DFT results

| Crystal | Theory | Remark | Result |
|---|---|---|---|
| adsorbed Ag monomer at a type-B step (triangular microfacet) on Os(0001) | r²SCAN+rVV10 | this method missed its lab check on barriers | hopping barrier on the upper terrace 0.093 eV; hopping barrier along the step's foot 0.389 eV; barrier for descending the step by a hop, from its upper edge 0.451 eV; Ehrlich-Schwoebel barrier by a hop (descent saddle less terrace saddle) 0.366 eV |
| adsorbed Mn monomer at a type-B step (triangular microfacet) on Pd(111) | r²SCAN+rVV10 | this method missed its lab check on barriers; the slab's magnetism may be an artefact | hopping barrier on the upper terrace 0.123 eV; hopping barrier along the step's foot 0.301 eV; barrier for descending the step by a hop, from its upper edge 0.644 eV; Ehrlich-Schwoebel barrier by a hop (descent saddle less terrace saddle) 0.612 eV; barrier for descending the step by exchange, from its upper edge 0.231 eV; Ehrlich-Schwoebel barrier by exchange (descent saddle less terrace saddle) 0.198 eV |
| one Ag adatom at the A step of Ru(0001), the step with a square microfacet | r²SCAN+rVV10 | this method missed its lab check on barriers; the slab's magnetism may be an artefact | hopping barrier on the upper terrace 0.074 eV; barrier for descending the step by a hop, from its upper edge 0.428 eV; Ehrlich-Schwoebel barrier by a hop (descent saddle less terrace saddle) 0.399 eV |
| one Co adatom at the A step of Pt(111), the step with a square microfacet | RPBE | the same calculation in r2SCAN+rVV10 missed its lab check on barriers | hopping barrier on the upper terrace 0.184 eV; hopping barrier along the step's foot 0.687 eV; barrier for descending the step by a hop, from its upper edge 0.387 eV; Ehrlich-Schwoebel barrier by a hop (descent saddle less terrace saddle) 0.070 eV; barrier for descending the step by exchange, from its upper edge 0.298 eV; Ehrlich-Schwoebel barrier by exchange (descent saddle less terrace saddle) -0.018 eV |
| one Pt adatom at the A step of Ag(111), the step with a square microfacet | r²SCAN+rVV10 | this method missed its lab check on barriers; the adatom is metastable, as it's lower once it enters or rearranges the surface | hopping barrier on the upper terrace 0.099 eV; hopping barrier along the step's foot 0.582 eV; barrier for descending the step by a hop, from its upper edge 1.019 eV; Ehrlich-Schwoebel barrier by a hop (descent saddle less terrace saddle) 0.816 eV; barrier for descending the step by exchange, from its upper edge 0.069 eV; Ehrlich-Schwoebel barrier by exchange (descent saddle less terrace saddle) -0.134 eV |
| a single Cr adatom at a B step (with a triangular microfacet) of Cu(111) | RPBE | the same calculation in r2SCAN+rVV10 missed its lab check on barriers | hopping barrier on the upper terrace 0.017 eV; hopping barrier along the step's foot 0.196 eV; barrier for descending the step by a hop, from its upper edge 0.461 eV; Ehrlich-Schwoebel barrier by a hop (descent saddle less terrace saddle) 0.444 eV; barrier for descending the step by exchange, from its upper edge 0.210 eV; Ehrlich-Schwoebel barrier by exchange (descent saddle less terrace saddle) 0.193 eV |
| adsorbed Bi monomer at a type-B step (triangular microfacet) on Hf(0001) | RPBE | the same calculation in r2SCAN+rVV10 missed its lab check on barriers | hopping barrier on the upper terrace 0.138 eV; Ehrlich-Schwoebel barrier by exchange (descent saddle less terrace saddle) 0.177 eV |
| one Co adatom at the A step of Au(111), the step with a square microfacet | RPBE | the same calculation in r2SCAN+rVV10 missed its lab check on barriers | hopping barrier on the upper terrace 0.114 eV; hopping barrier along the step's foot 0.572 eV; barrier for descending the step by a hop, from its upper edge 0.375 eV; Ehrlich-Schwoebel barrier by a hop (descent saddle less terrace saddle) 0.218 eV; barrier for descending the step by exchange, from its upper edge 0.028 eV; Ehrlich-Schwoebel barrier by exchange (descent saddle less terrace saddle) -0.128 eV |
| Ni adatom at a close-packed step edge on Ni(100) | r²SCAN+rVV10 | this method missed its lab check on barriers | hopping barrier on the upper terrace 0.741 eV; hopping barrier along the step's foot 0.515 eV; barrier for descending the step by a hop, from its upper edge 1.211 eV; Ehrlich-Schwoebel barrier by a hop (descent saddle less terrace saddle) 0.570 eV; barrier for descending the step by exchange, from its upper edge 0.884 eV; Ehrlich-Schwoebel barrier by exchange (descent saddle less terrace saddle) 0.242 eV |
| Fe adatom at a close-packed Mo(110) step | DFT-PBEsol | the same calculation in r2SCAN+rVV10 missed its lab check on barriers | hopping barrier on the upper terrace 0.489 eV; hopping barrier along the step's foot 0.504 eV; barrier for descending the step by a hop, from its upper edge 1.030 eV; Ehrlich-Schwoebel barrier by a hop (descent saddle less terrace saddle) 0.811 eV; barrier for descending the step by exchange, from its upper edge 0.744 eV; Ehrlich-Schwoebel barrier by exchange (descent saddle less terrace saddle) 0.525 eV |
| Pt adatom at a close-packed V(110) step | DFT-PBEsol | the same calculation in r2SCAN+rVV10 missed its lab check on barriers | hopping barrier on the upper terrace 0.445 eV; hopping barrier along the step's foot 0.458 eV; barrier for descending the step by a hop, from its upper edge 1.323 eV; Ehrlich-Schwoebel barrier by a hop (descent saddle less terrace saddle) 1.010 eV |
| one Mn adatom at the A step of Mg(0001), the step with a square microfacet | r²SCAN+rVV10 | this method missed its lab check on barriers; the adatom is metastable, as it's lower once it enters or rearranges the surface | hopping barrier on the upper terrace 0.009 eV; hopping barrier along the step's foot 0.350 eV; barrier for descending the step by a hop, from its upper edge 0.299 eV; Ehrlich-Schwoebel barrier by a hop (descent saddle less terrace saddle) 0.236 eV; barrier for descending the step by exchange, from its upper edge 0.012 eV; Ehrlich-Schwoebel barrier by exchange (descent saddle less terrace saddle) -0.051 eV |
| a single Al adatom at an A step (with a square microfacet), with In in every second site of its edge, of Al(111) | r²SCAN+rVV10 | this method missed its lab check on barriers; the adatom is metastable, as it's lower once it enters or rearranges the surface; the added element's arrangement is assumed | hopping barrier on the upper terrace 0.056 eV; hopping barrier along the step's foot 0.344 eV; barrier for descending the step by a hop, from its upper edge 0.569 eV; Ehrlich-Schwoebel barrier by a hop (descent saddle less terrace saddle) 0.555 eV; barrier for descending the step by exchange, from its upper edge 0.064 eV; Ehrlich-Schwoebel barrier by exchange (descent saddle less terrace saddle) 0.051 eV |
| adsorbed Ni monomer at a type-B step (triangular microfacet) on Co(0001) | RPBE | the same calculation in r2SCAN+rVV10 missed its lab check on barriers | hopping barrier on the upper terrace 0.123 eV; hopping barrier along the step's foot 0.314 eV; barrier for descending the step by a hop, from its upper edge 0.548 eV; Ehrlich-Schwoebel barrier by a hop (descent saddle less terrace saddle) 0.442 eV; barrier for descending the step by exchange, from its upper edge 0.242 eV; Ehrlich-Schwoebel barrier by exchange (descent saddle less terrace saddle) 0.136 eV |
| Au adatom at a close-packed Rh(100) step | r²SCAN+rVV10 | this method missed its lab check on barriers; the program warned about an electronic state; the slab's magnetism may be an artefact | hopping barrier on the upper terrace 0.619 eV; hopping barrier along the step's foot 0.390 eV; barrier for descending the step by a hop, from its upper edge 0.797 eV; Ehrlich-Schwoebel barrier by a hop (descent saddle less terrace saddle) 0.208 eV |